Calculated properties

At the r2SCAN level, an O atom (of a hydroxyl; neighbours Zn at 1.98 Å (which has 4 O), Zn at 2.10 Å (3 O), In at 2.44 Å (5 O); H at 0.976 Å; 0.98 Å from the defect) at two interstitial H from a split H2 (charge 0; as one H on metal and a hydroxyl; the metals nearest to either H are In at 1.7 Å, Zn at 2.4 Å, Zn at 2.4 Å, In at 2.8 Å and Zn at 3.4 Å) in InGaZnO4 (amorphous, low density, 4.75 g/cm³) (remark: such values missed their lab check; a learned potential made the glass; the structure isn't a minimum in HSE06) shows an electric quadrupole coupling constant C_Q of the O-17 nucleus of -5.73 MHz and an asymmetry parameter of the nuclear quadrupole interaction of 0.35.
At the HSE06 + transition-state theory with a kT/h prefactor level, an intact Si–O bond close to the interface of SiO2 on Si0.5Ge0.5(001) strained to the Si lattice (0.8 Å into the amorphous SiO2 from interface 1, total charge 0, reaction: among the atoms of Si-O + H2O, a step that breaks O-H and forms Si-O, Si-O and O-H) (remark: one path at one site in one model; a more direct path may be much lower; not checked against measurements) shows a base-10 logarithm of the zero-point-corrected forward rate in s⁻¹ at 125 °C of -13.9, a base-10 logarithm of the zero-point-corrected forward rate in s⁻¹ at 400 °C of -2.7, a log10 k_r (s⁻¹, ZPE-corrected, T = 125 °C) of 2.9 and a log10 k_r (s⁻¹, ZPE-corrected, T = 400 °C) of 7.2.
At the rev-vdW-DF2//r2SCAN+rVV10 level, the reaction Te (adatom) + As (top layer) → Te (top layer) + As (adatom) (an adatom's exchange into the top layer) on clean InAs(110) (1.57 nm² cell) (remark: not checked against measurements) shows an activation energy (largest minimum-to-saddle rise) of 0.59 eV and a reverse barrier (largest rise from a minimum to a saddle) of 0.52 eV.
According to r2SCAN, an ordered alloy with Ca on 1 of 16 Mo sites in Mo in Im-3m (neutral Mo15Ca cell of symmetry Pm-3m, in tension along [100], other stresses relaxed) has a true stress σ at a tensile strain of 15% of 25.0 GPa.
At the PBEsol ΔSCF on r2SCAN+rVV10 geometries level, a surface Hf atom (bonded to 6 O, and to O of the adsorbate; 1.8 Å below the adsorbate-free surface's top heavy atom; one of 3 alike) beside intact adsorbed Ti(OMe)4 on hydroxyl-covered monoclinic HfO2(-111) with OH densities of 2.3 nm⁻² (terminal) and 2.3 nm⁻² (bridging) (0.76 nm⁻² coverage) (remark: its lab check passed, but had no case like this; a bond of the surface opens; less sure for a transition metal in a compound) shows an E_B(Hf 4f7/2) − E_B(substrate Hf 4f7/2) of 0.16 eV.
At the LAK on r2SCAN geometries level, an O atom (bonded to 3 Ga; 3.91 Å from the defect) at interstitial H (charge -1; as a hydroxyl; nearest metals Ga at 2.4 Å, Ga at 2.4 Å, Ga at 2.5 Å, Ga at 3.0 Å and Ga at 3.2 Å) in amorphous Ga2O3 (a-Ga2O3) (remark: such values missed their lab check; a learned potential made the glass; metals trap two of the electrons) shows an electric quadrupole coupling constant C_Q of the O-17 nucleus of 5.14 MHz.
According to HSE06 ΔSCF on r2SCAN+rVV10 geometries, an N atom (in a molecule with no bond to the surface; bonded to 2 C and Zr; one of 4 alike) of intact adsorbed Zr(NMe2)4 on α-cristobalite SiO2(101) with 4.9 single silanols per nm² (coverage 0.61 per nm²) (remark: its lab check passed, but had no case like this; at best metastable, as a reacted form is lower) has a binding energy E_b of the nitrogen 1s level with respect to the vacuum level of the surface without adsorbates (calibrated to one measured line) of 403.57 eV.
According to r2SCAN + T-matrix and Boltzmann transport, W on Si's site in zinc-blende GeSi in F-43m (ordered model, charge -1, 1 unpaired electron, no free-carrier scattering, 1e20 defects/cm³) (remark: this method missed its lab check on dopants that give free carriers; leaves out scattering by the defect's spin or reorientation; the real, disordered material conducts heat much less well; the force constants are rough; sensitive to a small gap between the defect's levels) has a drop in κ_lat at room temperature of 74 % and a defect-induced thermal resistivity at room temperature of 22 m K/kW.
At the HSE06 on r2SCAN geometries level, a Ga atom (neighbours O at 1.85, 1.88 and 1.90 Å; nearest metal Ga at 3.07 Å; 5.88 Å from the defect) with the most spin in its sphere at an O vacancy (charge +1; the missing O was bonded to 4 Ga; nearest metals Ga at 1.8 Å, Ga at 2.0 Å, Ga at 2.2 Å, Ga at 2.4 Å and Ga at 3.0 Å) in amorphous GaZnO_x (Ga/Zn = 5/1) (remark: a learned potential made the glass; this form is never the stable one in HSE06) shows a spin-up minus spin-down s-electron count in the atomic PAW sphere of 0.168 electrons, a p-orbital spin population in the atom's PAW sphere of 0.119 electrons and a d contribution to the atomic spin moment inside the PAW sphere of 0.003 electrons.
At the RPBE on r2SCAN+rVV10 geometries level, a shorted FeCAP made of (001)-oriented Pca21 Hf0.5Zr0.5O2 and Mo(110) electrodes (8 cation planes thick, ordered alloy, bcc Mo strained to fit the film, abrupt single-domain model, polarization counted from cubic fluorite, with Hf in place of all the outermost cations at its top interface) (remark: not checked against measurements) shows a difference in average electron barrier height of the two interfaces (polarization up minus down) of -0.03 eV and an energy asymmetry between the polar states, E(P_up) − E(P_down) of 0.01 J m⁻².
According to r2SCAN, an In atom (with a share of the trapped electrons; neighbours O at 2.11, 2.19, 2.26 and 2.57 Å; nearest metal Zn at 2.57 Å; 1.8 Å from the defect) at an O vacancy holding one H (charge -1; as H on metal; the missing O was bonded to 1 In and 2 Zn; nearest metals Zn at 1.2 Å, In at 1.8 Å, Zn at 2.0 Å, Zn at 3.2 Å and Zn at 3.3 Å) in amorphous In-Ga-Zn-O (In:Ga:Zn = 2:1:3) (remark: not checked against measurements; a learned potential made the glass; it may ionize in a larger cell; metals trap two of the electrons, and in HSE06 such forms are almost never as stable as charge +1; without the cell's charged background, about 0.2 eV higher per unit of positive charge; with the core hole its sign may differ) has an initial-state In 1s core-level binding energy shift relative to the In average in the defect-free film of -0.06 eV and an In 1s BE shift (initial state only, same atom, defective minus pristine) of 0.19 eV.
At the RPBE level, an isolated Au adatom on Ru(0001) under 1.5% biaxial tensile strain (remark: not checked against measurements) shows an adatom migration barrier for hopping in the most favourable direction of 0.093 eV.
According to LAK on r2SCAN geometries, an In atom (bonded to 5 O at 2.08 to 2.17 Å) in amorphous InGaO_x (In/Ga = 1/1) (pristine, quenched model 8) (remark: such values missed their lab check, which had only other elements; a learned potential made the glass) has a ¹¹⁵In quadrupole coupling C_Q (eQV_zz/h) of 170 MHz.
At the r2SCAN level, migration of the tungsten interstitial in Ni2Si in Pnma (b is the shortest and c the longest lattice vector) (remark: not checked against measurements; the whole cell distorts, so it may depend on the cell's size) shows an E_m along [010] of 1.95 eV, a migration energy for three-dimensional diffusion of 2.39 eV and a transition-state solution energy of W, highest saddle, vs. elemental bulk W of 6.36 eV.
At the r2SCAN level, an O atom (bonded to 4 In; 3.68 Å from the defect) at an O vacancy with one H 4.4 Å away (charge -1; as H on metal; the missing O was bonded to 2 In and 2 Zn; the metals nearest to the vacant site are In at 1.8 Å, In at 2.0 Å, Zn at 2.2 Å, Zn at 3.2 Å and In at 3.5 Å) in amorphous InZnO_x (In/Zn = 2/1) (remark: such values missed their lab check; a learned potential made the glass; the structure isn't a minimum in HSE06; it may ionize in a larger cell; metals trap two of the electrons, and in HSE06 such forms are almost never as stable as charge +1) shows an electric quadrupole coupling constant C_Q of the O-17 nucleus of 1.87 MHz and an asymmetry parameter of the nuclear quadrupole interaction of 0.34.
According to r2SCAN, a platinum-for-titanium substitution (Pt_{Ti}) in rutile TiO2 (total magnetization (μB): 0 for q = 0, 1 for q = -1) (remark: depends on the cell's size; the host also self-traps holes; such values missed their lab check) has a luminescence band width at 0 K for capture of a hole by the defect with charge -1 of 0.43 eV.